r2SCAN with HSE06's shift run on amorphous La61Hf39 oxide (remark: a learned potential made the glass) finished: computed Tauc bandgap E_g = 5.31 eV, real part of the refractive index at 633 nm = 2.064
r2SCAN with HSE06's shift run on amorphous Al55Si45 oxynitride with 30% N (remark: a learned potential made the glass) finished: computed Tauc bandgap E_g = 5.38 eV, real part of the refractive index at 633 nm = 1.746
r2SCAN with HSE06's shift run on amorphous Si50Al29Y21 oxide (remark: a learned potential made the glass) finished: computed Tauc bandgap E_g = 6.51 eV, real part of the refractive index at 633 nm = 1.658
r2SCAN with HSE06's shift run on amorphous SiO1.41N0.4 (remark: a learned potential made the glass) finished: computed Tauc bandgap E_g = 6.09 eV, real part of the refractive index at 633 nm = 1.594
r2SCAN with HSE06's shift run on amorphous Te61S24Ge15 (remark: a learned potential made the glass; this method failed a lab check: Tauc gap, between like materials) finished: computed Tauc bandgap E_g = 0.714 eV
r2SCAN with HSE06's shift run on amorphous Ge36Se37Te27 (remark: a learned potential made the glass; this method failed a lab check: Tauc gap, between like materials) finished: computed Tauc bandgap E_g = 0.907 eV
r2SCAN with HSE06's shift run on amorphous Si61Al39 oxynitride with 50% N (remark: a learned potential made the glass) finished: computed Tauc bandgap E_g = 5.10 eV, real part of the refractive index at 633 nm = 1.814
r2SCAN with HSE06's shift run on amorphous Sb45S30In20Ge5 (remark: a learned potential made the glass; this method failed a lab check: Tauc gap, between like materials) finished: computed Tauc bandgap E_g = 0.286 eV
r2SCAN with HSE06's shift run on amorphous La2O3-TiO2 (33.3 mol% TiO2, balance La2O3) (remark: a learned potential made the glass) finished: computed Tauc bandgap E_g = 4.62 eV, real part of the refractive index at 633 nm = 2.099
r2SCAN with HSE06's shift run on amorphous Ga2O3-GeO2-WO3-In2O3 (28 mol% Ga2O3, 26.7 mol% WO3 and 5.3 mol% In2O3, balance GeO2) (remark: a learned potential made the glass) finished: computed Tauc bandgap E_g = 4.46 eV, real part of the refractive index at 633 nm = 1.790
r2SCAN with HSE06's shift run on amorphous La2O3-Ta2O5-HfO2 (25.7 mol% Ta2O5 and 9.5 mol% HfO2, balance La2O3) (remark: a learned potential made the glass) finished: computed Tauc bandgap E_g = 5.15 eV, real part of the refractive index at 633 nm = 2.068
r2SCAN with HSE06's shift run on amorphous Ta2O5-Nb2O5-ZrO2 (30.3 mol% Nb2O5 and 16.5 mol% ZrO2, balance Ta2O5) (remark: a learned potential made the glass) finished: computed Tauc bandgap E_g = 4.35 eV, real part of the refractive index at 633 nm = 2.168
r2SCAN with HSE06's shift run on amorphous Ge0.4As0.1Te0.5 (remark: a learned potential made the glass; this method failed a lab check: Tauc gap, between like materials) finished: computed Tauc bandgap E_g = 0.359 eV
r2SCAN with HSE06's shift run on amorphous Hf85Lu9Sr6 oxide (remark: a learned potential made the glass) finished: computed Tauc bandgap E_g = 5.52 eV, real part of the refractive index at 633 nm = 2.054
r2SCAN with HSE06's shift run on amorphous Si0.7Y0.3O0.74N0.74 (remark: a learned potential made the glass) finished: computed Tauc bandgap E_g = 4.57 eV, real part of the refractive index at 633 nm = 1.918
r2SCAN with HSE06's shift run on amorphous SiO0.84N0.77 (remark: a learned potential made the glass) finished: computed Tauc bandgap E_g = 5.11 eV, real part of the refractive index at 633 nm = 1.772
r2SCAN with HSE06's shift run on amorphous HfO1.22N0.52 (remark: a learned potential made the glass) finished: computed Tauc bandgap E_g = 3.67 eV, real part of the refractive index at 633 nm = 2.322
r2SCAN with HSE06's shift run on amorphous Si62Mg29B9 oxynitride with 38% N (remark: a learned potential made the glass) finished: computed Tauc bandgap E_g = 5.21 eV, real part of the refractive index at 633 nm = 1.744
r2SCAN with HSE06's shift run on amorphous Al60Ta40 oxide (remark: a learned potential made the glass) finished: computed Tauc bandgap E_g = 5.00 eV, real part of the refractive index at 633 nm = 1.844
r2SCAN with HSE06's shift run on amorphous B2O3-doped SiO2 (21.2 mol% B2O3) (remark: a learned potential made the glass) finished: computed Tauc bandgap E_g = 8.22 eV, real part of the refractive index at 633 nm = 1.453
r2SCAN with HSE06's shift run on amorphous Ti50Bi25Pb25 oxide (remark: a learned potential made the glass) finished: computed Tauc bandgap E_g = 3.50 eV, real part of the refractive index at 633 nm = 2.405
r2SCAN with HSE06's shift run on amorphous Hf79Al21 oxide (remark: a learned potential made the glass) finished: computed Tauc bandgap E_g = 5.57 eV, real part of the refractive index at 633 nm = 2.021
r2SCAN with HSE06's shift run on amorphous Te43S38Ge19 (remark: a learned potential made the glass; this method failed a lab check: Tauc gap, between like materials) finished: computed Tauc bandgap E_g = 0.971 eV
r2SCAN with HSE06's shift run on amorphous Sb43S42Se8Ge7 (remark: a learned potential made the glass; this method failed a lab check: Tauc gap, between like materials) finished: computed Tauc bandgap E_g = 1.17 eV
r2SCAN with HSE06's shift run on amorphous B2O3-doped SiO2 (19.8 mol% B2O3) (remark: a learned potential made the glass) finished: computed Tauc bandgap E_g = 8.30 eV, real part of the refractive index at 633 nm = 1.458
r2SCAN with HSE06's shift run on amorphous Ta2O5-TiO2-WO3 (39.2 mol% TiO2 and 21 mol% WO3, balance Ta2O5) (remark: a learned potential made the glass) finished: computed Tauc bandgap E_g = 4.25 eV, real part of the refractive index at 633 nm = 2.127
r2SCAN with HSE06's shift run on amorphous ZnO-GeO2-WO3-In2O3 (25 mol% GeO2, 20.8 mol% WO3 and 4.2 mol% In2O3, balance ZnO) (remark: a learned potential made the glass) finished: computed Tauc bandgap E_g = 3.99 eV, real part of the refractive index at 633 nm = 1.912
r2SCAN with HSE06's shift run on amorphous Si0.71B0.17Ba0.12O0.72N0.72 (remark: a learned potential made the glass) finished: computed Tauc bandgap E_g = 4.77 eV, real part of the refractive index at 633 nm = 1.751
r2SCAN with HSE06's shift run on amorphous ZnO-WO3-In2O3-GeO2 (20.7 mol% WO3, 6.2 mol% GeO2 and 3.6 mol% In2O3, balance ZnO) (remark: a learned potential made the glass) finished: computed Tauc bandgap E_g = 3.43 eV, real part of the refractive index at 633 nm = 1.986
r2SCAN with HSE06's shift run on amorphous Ge19Te72S9 (remark: a learned potential made the glass; this method failed a lab check: Tauc gap, between like materials) finished: computed Tauc bandgap E_g = 0.765 eV
r2SCAN with HSE06's shift run on amorphous Se49Ge36In9As6 (remark: a learned potential made the glass; this method failed a lab check: Tauc gap, between like materials) finished: computed Tauc bandgap E_g = 0.828 eV
r2SCAN with HSE06's shift run on amorphous Ge16Te50S34 (remark: a learned potential made the glass; this method failed a lab check: Tauc gap, between like materials) finished: computed Tauc bandgap E_g = 0.837 eV